Calculated properties

Ca3P2O8 (R-3m, no. 166) by DFT-PBEsol -> εs 30.9 [experiment: Ca3P2O8 (α, P21/c): static permittivity = 9.1 (ceramic, microwave frequency, sintered 1500 C for 10 min)]
Sc4AlInN6 (C2/m) by DFT-PBE (remark: doubtful) -> εs 50.9
Li2Mg2AsP (P-4m2) by DFT-PBEsol (remark: doubtful) -> εs 12.0
Ti3F6Br4Cl2 (C2/m, no. 12) by PBE+D3(BJ) (remark: doubtful) -> εs 18.1
HfSnSi2O8 (I-4m2) by DFT-PBEsol -> εs 11.8
MgSiO3 (C2/m) by DFT-PBE -> εs 7.8 [experiment: MgSiO3 (enstatite, Pbca): static permittivity = 8.23 (natural mineral)]
AgCuAl2O4 (P-6m2, no. 187) by DFT-PBE -> εs 10.2
LuInO3 (R-3, no. 148) by DFT-PBEsol -> εs 14.0
Cs2AgBi (Cmcm, no. 63) by DFT-PBE (remark: doubtful) -> εs 13.4
zinc-blende GaP (F-43m) by DFT-PBE -> εs 13.0 [experiment: static permittivity = 11.1 (zincblende, 300 K)]
In3GaAlP5 (Imm2) by DFT-PBEsol (remark: doubtful) -> εs 13.3
cubic strontium stannate (Pm-3m, no. 221) by DFT-PBE (remark: doubtful) -> εs 90.4 [experiment: SrSnO3 (Pnma): static permittivity = 12 (ceramic)]
Li2HgI4 (P-42m) by DFT-PBE -> εs 7.5
Mg3PbO4 (I4mm, no. 107) by PBE+D3(BJ) -> εs 8.2
Sr4H4BrCl3 (I4mm, no. 107) by DFT-PBE -> εs 10.1
ScInGaN3 (P3m1, no. 156) by DFT-PBEsol -> εs 45.7